Calculated properties

Q: What does DFT (r2SCAN) give for Fe on Ga's site at the As core of the Frank partial of vacancy type in GaAs (F-43m) (Burgers vector 1/3⟨111⟩, line along ⟨110⟩, fault plane (111), lowest core structure found, one defect per 16.0 Å of line)?
A: The shortest interatomic distance to Fe at the core in charge state -1 is 2.49 Å, the Loewdin partial charge of the iron atom at the dislocation core, for overall defect charge -1 is 0.98 e, the local magnetic moment of Fe at the dislocation core, charge state -1 (Hirshfeld partitioning) is 3.45 μ_B, the distance from the dislocation core center to the most stable site, q = -1 is 3.9 Å and the excess Voronoi volume, in the undecorated dislocation core, of the lowest-energy site for defect charge -1 is 16.5 %.